Computed values

- Li-Ta co-doped wurtzite GaN with 16.7% Li and 16.7% Ta on the cation sites, single-domain, fully relaxed Ga32Li8Ta8N48 supercell, one special quasi-random structure: HSE06 hybrid DFT (remark: not checked against measurements) e31 piezoelectric coefficient -0.34 C/m², e15 piezoelectric coefficient -0.18 C/m², clamped-film piezoelectric coefficient e31,f -0.71 C/m²
- cation-deficient wurtzite Zn0.67Mg0.33O with 2.08% of cation sites vacant to compensate In on 4.17% of cation sites, single-domain, fully relaxed Zn29Mg16In2O48 supercell, one special quasi-random structure: HSE06 hybrid DFT (remark: not checked against measurements) e31 piezoelectric coefficient -0.44 C/m², e15 piezoelectric coefficient -0.39 C/m², clamped-film piezoelectric coefficient e31,f -2.20 C/m²